First-principles data

Formula & Symmetry & System & Theory & Ionization energy [eV] \\
\hline
Br3 In1 & C2/m & nanosheet, 2 layers & DFT (LDA) & 7.02 \\